Computed values

According to r²SCAN+rVV10, InP(110) + 16.3 O/nm² (adsorbed on the bare surface) (cell area 1.47 nm²) (remark: a rebuilt layer, which a real surface needn't reach; from a provisional projection) has a mean P–O ICOHP for added O bonded to 1 In and 1 P of -11.43 eV, an ICOBI O–P bond order averaged over added O with 1 In and 1 P neighbors of 0.93, an O–In ICOHP averaged over added O coordinated to 1 In and 1 P of -4.37 eV and a mean ICOBI(O–In) bond order, added O bonded to 1 In and 1 P of 0.52.
According to r2SCAN, an In atom (neighbours O at 2.05, 2.05, 2.23, 2.28, 2.38 and 2.40 Å; nearest metal Ga at 3.10 Å) in amorphous 10:1:1 indium-gallium-zinc oxide (defect-free quenched configuration #7) (remark: not checked against measurements; a learned potential made the glass) has an initial-state ΔBE(In 1s) vs. the In mean in the defect-free film of 0.21 eV.
According to DD-r²SCAN, a Mg–C defect pair (Mg_{B}–C_{N}) in c-BN (ground-state structure at each charge state q) (remark: not checked against measurements) has a trace of the relaxation volume tensor for q = +1, E_F at the VBM of 11.7 Å^3, a trace of the relaxation volume tensor for q = +1, E_F at the CBM of 12.3 Å^3, a lowest (most negative or least positive) strain derivative of the formation energy among defect orientations, (001) biaxial tension, charge state +1, Fermi level at the valence band maximum of -571 meV/%, a largest (most positive) strain derivative of the formation energy among defect orientations, (001) biaxial tension, charge state +1, Fermi level at the valence band maximum of -307 meV/%, a dE_f/dε for uniaxial stress ∥ [110] (ε > 0 in tension, q = +1, E_F = E_VBM, min. over orientations) of -336 meV/% and a max ∂E_form/∂ε for [110] uniaxial stress, tension positive, maximum taken over orientations, charge state q = +1, ε_F = VBM of -101 meV/%.
According to rev-vdW-DF2, CH2NH2 adsorbed on Si-terminated Mo5Si3(110) has a d(C_ads–Mo_surf), shortest of 2.22 Å, a d(N_ads–Mo_surf), shortest of 2.22 Å, a length of the C–H bond in the adsorbed state of 1.10 Å, a length of the C–N bond in the adsorbed state of 1.48 Å and a length of the N–H bond in the adsorbed state of 1.02 Å.
At the PBEsol ΔSCF on HSE06 geometries level, a Ga atom (bonded to 3 N at 2.00 to 2.01 Å; 0.0 Å from the defect's centre; 0.7 Å into the GaN from the interface) at a Ga dangling bond (backed by three N) (charge 0; spin moment 1 μB; 0.7 Å into the GaN from the interface) in a stack of SiO₂ on (1-100)-oriented GaN (remark: atoms' shifts narrowly missed their lab check; one small model of the interface; the mean of any spin-split line) shows a Ga 2p CLS vs. the same atom with the defect absent of 0.06 eV.
According to harmonic transition-state theory on rev-vdW-DF2, the reaction Al(CH3CH(CH2)CH3)2* → Al(CH3CH(CH2)CH3)* + CH3CH(CH2)CH3* on Al-terminated D023-ZrAl3(110) (remark: this method missed its lab check on barriers; no saddle, as the path falls straight to the products) has a log10 of the backward rate constant in site⁻¹ s⁻¹ at 300 °C and unit coverages of 11.6.
According to r2SCAN, H interstitial near the Si₃N₄–Si(001) interface (within amorphous Si₃N₄, 1.5 Å off interface 2, attached to 1 N in charge state q = +1, to 1 Si in charge state q = -1) (remark: one site in one model; one charge is only metastable; its depth differs with its charge; the same calculation in HSE06 missed its lab check) has a defect level (+1/-1) above E_V of silicon of 1.07 eV.
At the B3LYP-D4/C-PCM level, the first intermediate in the aqueous cleavage of the Si-N bond of Si(NH2)3-NH2 (a cluster model of silicon nitride) by acid hydrolysis with H3O⁺ (1 further explicit water, etchant at 1 mol/L, associative path; at this point: adduct) shows a r(Si–N_leaving) of 1.957 Å, an internuclear separation R(Si–O) of the new bond of 2.010 Å and an angle between the newly formed bond and the leaving-group bond of 178 deg.